Calculated properties

crystal	system	theory	remark	energy of the slab's lowest unoccupied state relative to the vacuum level after reaction and removal of any gas-phase product [eV]
Si(100)-(2×1), with one H on each dimer atom	reaction Si-H* + AlMe2(OiPr) → Si-Me* + AlHMe(OiPr) (ligand's swap with surface hydrogen), 1.18 nm² cell	r2SCAN+rVV10	its k-points omit Γ, so the gap may be too wide	-3.41